At the r²SCAN+rVV10 level, Rb3YPu2Te6 (C2/m) shows an effective hole mass parallel to b of 0.50 m0, a hole effective mass m_h* at 4° from [100] of 0.63 m0 and a hole effective mass at 4 degrees from the direction perpendicular to the ab plane of 4.5 m0.
At the r²SCAN+U level, Li₂CuNiO₄ (C2/c, No. 15) shows a hole effective mass m_h* at 18° from [100] of 1.2 m0, a hole effective mass at 18 degrees from the direction perpendicular to the ab plane of 1.7 m0 and an effective hole mass parallel to b of 2.8 m0.
At the r2SCAN meta-GGA level, CeHg₂F₈ (I-42m, No. 121) shows a hole effective mass in the ab plane of 3.2 m0 and a c-axis hole effective mass of 8.2 m0.
According to r²SCAN+rVV10, C4H10AuO2PSe2 (Iba2) has a c-axis hole effective mass of 0.21 m0 and a m_h* (∥ a) of 3.2 m0.
At the r2SCAN meta-GGA level, Ag₂BeSiS₄ (I-4, No. 82) shows a hole effective mass in the ab plane of 1.0 m0 and a c-axis hole effective mass of 2.2 m0.
At the r2SCAN meta-GGA level, Ba₂CrPaS₆ (P2₁/c, No. 14) shows a hole effective mass at 7 degrees from the direction perpendicular to the ab plane of 1.7 m0, a hole effective mass m_h* at 7° from [100] of 2.0 m0 and an effective hole mass parallel to b of 2.2 m0.
At the r²SCAN+rVV10 level, RbTl₂PbBr₅ (Immm, No. 71) shows a m_h* (∥ a) of 0.24 m0, a c-axis hole effective mass of 0.60 m0 and an effective hole mass parallel to b of 2.3 m0.
At the r²SCAN+rVV10 level, Gd2H2Br3Cl (P3m1) shows a hole effective mass in the ab plane of 2.1 m0 and a c-axis hole effective mass of 1.8 m0.
At the r2SCAN meta-GGA level, BaCu2P2S6 (P-1) shows a hole mass 4° off [1−10] of 1.2 m0, a hole mass 8° off [110] of 3.2 m0 and a hole effective mass at 8 degrees from the direction perpendicular to the ab plane of 4.0 m0.
At the r2SCAN meta-GGA level, TlInS2-III (P63/mmc) shows a hole effective mass in the ab plane of 2.2 m0 and a c-axis hole effective mass of 0.16 m0.
At the r²SCAN+rVV10 level, C9H10AsNO4 (P-1) shows an effective hole mass along a direction tilted 8° from the c axis of 6.8 m0.
At the r²SCAN+U level, Ca3LaCr2Ti2O12 (P1) shows a hole mass 9° off [1−10] of 1.1 m0 and an effective hole mass along a direction tilted 9° from the c axis of 1.6 m0.
According to r²SCAN+U, CaCrO(AsO₄) (C2/c, No. 15) has a c-axis hole effective mass of 1.4 m0 and a m_h* (⊥ bc plane) of 15 m0.
At the r²SCAN+U level, LaMo₂F₁₁ (Ibam, No. 72) shows an effective hole mass parallel to b of 4.7 m0.
According to r²SCAN+U+rVV10, K₂CoBr₄ (P2₁/m, No. 11) has an effective hole mass parallel to b of 5.4 m0, a m_h* (⊥ bc plane) of 6.9 m0 and a c-axis hole effective mass of 12 m0.
According to r²SCAN+U, Na₂ZnU₂(C₂O₄)₆·4H₂O (P-1, No. 2) has a m_h* (∥ a) of 6.1 m0.
According to r²SCAN+rVV10, C2H3CuN4S (P21/c) has an effective hole mass parallel to b of 1.5 m0, a m* of holes at 6° from the normal to (100) of 2.8 m0 and an effective hole mass along a direction tilted 6° from the c axis of 4.1 m0.
At the r2SCAN meta-GGA level, MnTiVSe₄ (Cm, No. 8) shows an effective hole mass parallel to b of 1.6 m0, an effective hole mass along a direction tilted 6° from the c axis of 4.2 m0 and a m* of holes at 6° from the normal to (100) of 5.9 m0.
At the r²SCAN+rVV10 level, NaNdTe₂ (R-3m, No. 166) shows a hole effective mass in the ab plane of 0.55 m0 and a c-axis hole effective mass of 1.1 m0.
At the r2SCAN meta-GGA level, Cs2KPu3O12 (R-3m) shows a hole effective mass in the ab plane of 6.2 m0 and a c-axis hole effective mass of 13 m0.
According to r²SCAN+rVV10, Sr₂CaSb₂ (P-3m1, No. 164) has a hole effective mass in the ab plane of 1.1 m0 and a c-axis hole effective mass of 0.15 m0.
According to r2SCAN meta-GGA, Sr₁₀Mg₅W₃Mo₂O₃₀ (I4/m, No. 87) has a hole effective mass in the ab plane of 3.2 m0 and a c-axis hole effective mass of 1.8 m0.
According to r2SCAN meta-GGA, RaSeO₃ (P2₁/m, No. 11) has a hole mass 7° off [10−1] of 1.6 m0, a m* of holes at 22° from the normal to (100) of 2.0 m0 and an effective hole mass parallel to b of 5.2 m0.
At the r²SCAN+U level, CaVO₃ (P-1, No. 2) shows a hole mass 26° off [11−1] of 3.7 m0, a m_h* (9° from b*) of 6.4 m0 and an effective hole mass along a direction tilted 14° from the c axis of 14 m0.
According to r²SCAN+rVV10, CsRbAg₂Br₄ (P4/mmm, No. 123) has a hole effective mass in the ab plane of 0.41 m0.
At the r²SCAN+U level, Mg₃Mn₂O₈ (Cmce, No. 64) shows an effective hole mass parallel to b of 2.5 m0, a m_h* (∥ a) of 3.7 m0 and a c-axis hole effective mass of 4.3 m0.
According to r²SCAN+rVV10, Zn₃In₂Te₆ (R3, No. 146) has a hole effective mass in the ab plane of 1.1 m0 and a c-axis hole effective mass of 0.72 m0.
At the r2SCAN meta-GGA level, CdO (cadmium oxide) (P4₂/mnm, No. 136) shows a hole effective mass in the ab plane of 2.1 m0 and a c-axis hole effective mass of 0.29 m0.
At the r²SCAN+rVV10 level, ordered MgTe₀.₈S₀.₂ (P3m1, No. 156) shows a hole effective mass in the ab plane of 0.93 m0.
At the r2SCAN meta-GGA level, Na₂Ca₃NpO₆ (C2/m, No. 12) shows a m*_h (∥ [101]) of 15 m0.
At the r²SCAN+rVV10 level, TlZnInS₃ (P2₁/m, No. 11) shows a m_h* (∥ a) of 0.43 m0, an effective hole mass parallel to b of 0.81 m0 and an effective mass of holes along c* of 8.1 m0.
According to r2SCAN meta-GGA, KCO₂N₃ (P2₁/c, No. 14) has an effective hole mass along a direction tilted 5° from the c axis of 5.8 m0 and an effective hole mass parallel to b of 6.1 m0.